According to r2SCAN, BaSbF7 (No. 2) (300 K) has a wavenumber below which modes carry 50% of the heat in a polycrystal with 100 nm grains of 42 cm-1 and a wavenumber below which modes carry 90% of the heat in a polycrystal with 100 nm grains of 254 cm-1.
According to r²SCAN+rVV10, Cu2CrS4 (copper chromium sulfide) (No. 111) (600 K) has a wavenumber below which modes carry 50% of the heat in a polycrystal with 100 nm grains of 64 cm-1 and a wavenumber below which modes carry 90% of the heat in a polycrystal with 100 nm grains of 153 cm-1.